Computed values

Q: What does PET-OMat-S+D3(BJ) (machine-learned potential) give for BaAg2HfSe4 (space group I222)?
A: The G$_{Hill}$ is 8.46 GPa, the Hill-averaged Young's modulus is 23.52 GPa, the Poisson's ratio (Voigt–Reuss–Hill average) is 0.390, the v$_{L}$ (polycrystal) is 2.700 km/s, the isotropic aggregate V$_{S}$ is 1.148 km/s and the θ$_{D}$^el is 128.2 K.

Q: What does HISS+SOC give for monoclinic Li$_{2}$Ga$_{2}$Se$_{3}$S (space group C2, No. 5)?
A: The v$_{L}$ (polycrystal) is 4.325 km/s, the isotropic aggregate V$_{S}$ is 2.371 km/s and the θ$_{D}$^el is 280.2 K.

Q: What does DFT (PBEsol) give for tetragonal MgHgSi$_{2}$Sb$_{4}$ (space group I$\bar{4}$, No. 82)?
A: The K$_{0}$ is 49 GPa.

Q: What does rSCAN give for trigonal titanium tantalum carbide TiTa$_{5}$C$_{6}$ (space group P$\bar{3}$m1, No. 164)?
A: The electronic density of states near the Fermi level (within about 0.4 eV) is 0.295 states/eV per atom.

Task: estimate the hybrid DFT (HSE06) result for orthorhombic Hg$_{3}$STe$_{2}$ (space group Imm2, No. 44).
Answer: calculated band gap E$_{g}$ 0.00 eV

Task: estimate the DFT (PBEsol) result for anatase titanium dioxide (+0.8% biaxial strain parallel to (001)).
Answer: ΔE vs. the undeformed cell 1.199 meV per atom and half-trace of the in-plane stress tensor (compression negative) 2.292 GPa

Task: estimate the DFT (r2SCAN) result for hexagonal Mg-Au-Ag compound Mg$_{3}$Au$_{2}$Ag$_{3}$ (space group P$\bar{6}$2m, No. 189).
Answer: V/N 18.1 Å3/atom

Q: What does DFT (r2SCAN) give for TiV2Ga3 (space group Cmmm) (-1.2% uniaxial strain along [010])?
A: The electronic density of states near the Fermi level (within about 0.2 eV) is 0.484 states/eV per atom, the ΔE vs. the undeformed cell is 0.732 meV per atom and the applied uniaxial stress (σ > 0 for tension) is -1.319 GPa.

Task: estimate the HSEsol result for V6WO12 (space group R-3).
Answer: magnetization M 0.63 Bohr magnetons per atom

Q: What does PET-MAD-S 1.6 (machine-learned potential) give for tetragonal dinickel boride (space group I4/mcm, No. 140) (external pressure of 6 GPa)?
A: The lowest ω$_{opt}$(Γ) (< 0 if imaginary) is 141.9 1/cm.

Q: What does DFT (LDA) give for orthorhombic InAlPSb (space group Pmm2, No. 25) (-2% biaxial strain parallel to (001))?
A: The V/N is 26.0 Å3/atom.

Q: What does SevenNet-0 (machine-learned potential) give for rhombohedral beryllium cadmium zinc selenide BeCdZn$_{2}$Se$_{4}$ (space group R3m, No. 160)?
A: The lowest ω$_{opt}$(Γ) (< 0 if imaginary) is 34.72 1/cm.